Calculated properties

When Sb at the coincidence-site interface joining Mo(001) to TiN(001) (one solute atom per 0.79 nm², matched at 8:9 surface cells, rotated by 45°, TiN strained by -0.7% and -0.7%) is calculated with r²SCAN (remark: not checked against measurements; an idealized interface, with no sites tried inside the TiN), the segregation energy at the most stable site, relative to a substitutional site in bulk Mo (negative = favorable segregation) is -1.55 eV.
When Bi at the Σ9 symmetric tilt boundary with GB plane (114) and tilt axis [1-10] in bcc Mo (one solute atom per 0.84 nm²) is calculated with RPBE (remark: the same calculation in r2SCAN missed its lab check), the segregation energy at the most stable site, relative to a substitutional site in bulk Mo (negative = favorable segregation) is -1.95 eV.
When Ru segregant at the Ta-terminated Mo(110)/WC-type TaN(0001) coincidence interface (substituting on the most open Mo site, one solute atom per 1.05 nm², matched at 15:14 surface cells, rotated by 0.4°, TaN strained by 1.4% and -0.7%) is calculated with r²SCAN (remark: not checked against measurements; an idealized interface, with no sites tried inside the TaN), the E_seg vs. substitutional solute in bulk Mo (E_seg < 0: segregation favored) is -0.48 eV.
When In at the coincidence interface of Mo(110) with O-terminated α-quartz SiO2(0001) (most stable interstitial site, one solute atom per 1.19 nm², matched at 17:6 surface cells, rotated by 4.7°, SiO2 strained by -0.9% and -4.3%) is calculated with r²SCAN (remark: not checked against measurements; an idealized interface, with no sites tried inside the SiO2; the partner has distorted), the E_seg vs. substitutional solute in bulk Mo (E_seg < 0: segregation favored) is -0.88 eV.
When Ag at the coincidence interface of Mo(110) with β-Si3N4(0001) (one solute atom per 1.05 nm², matched at 15:2 surface cells, rotated by 19.5°, Si3N4 strained by 3.6% and 1.5%) is calculated with PBEsol (remark: not checked against measurements; an idealized interface, with no sites tried inside the Si3N4), the segregation energy at the most stable site, relative to a substitutional site in bulk Mo (negative = favorable segregation) is -1.12 eV.
We ran r²SCAN+rVV10 on Al at the coincidence interface between Mo(110) and bilayer graphene (substituting on the most compressed Mo site, one solute atom per 1.12 nm², matched at 16:22 surface cells, rotated by 6.2°, graphene strained by -0.1% and -2.6%) (remark: not checked against measurements; an idealized interface, with no sites tried inside the graphene) and found that its E_seg vs. substitutional solute in bulk Mo (E_seg < 0: segregation favored) is 0.20 eV.
When Ag solute atom at a CSL interface of Mo(110) and Ti(0001) (one solute atom per 1.05 nm², matched at 15:14 surface cells, rotated by 0.4°, Ti strained by 1.4% and -0.6%) is calculated with PBEsol (remark: not checked against measurements; an idealized interface, with no sites tried inside the Ti; the partner has distorted; a lower, rearranged form isn't counted), the segregation energy at the most stable site, relative to a substitutional site in bulk Mo (negative = favorable segregation) is -0.70 eV.